Simulation summary

Task: estimate the PET-OMat-S (machine-learned potential) result for tetragonal WNi<sub>3</sub> (space group P4/mmm, tetragonal).
Answer: incompressibility 212 GPa